First-principles data

PbSn7O16 (Fmmm), wavelength: 355, thickness: 2000, diameter: 50, bias: 3, gap: HSE06, bands: semilocal, shift: 0.2 / HSE06, with r2SCAN's spin-orbit correction and a shift set by hand (remark: with an input set by hand) / calculated photodiode band gap 2.63 eV
CdZn2Ge3As2P4 (I-42d), wavelength: 670, thickness: 2000, diameter: 20, bias: 3, gap: HSE06, bands: semilocal / HSE06, with r2SCAN's spin-orbit correction / calculated photodiode band gap 1.56 eV
KNaSb2O6 (R-3), wavelength: 248, thickness: 2000, diameter: 50, bias: 3, gap: HSE06, bands: semilocal / HSE06, with r2SCAN's spin-orbit correction / calculated photodiode band gap 3.99 eV
cadmium tin oxide CdSn2O5 (Cmcm), wavelength: 355, thickness: 2000, diameter: 50, bias: 3, gap: HSE06, bands: semilocal / HSE06, with r2SCAN's spin-orbit correction / calculated photodiode band gap 2.14 eV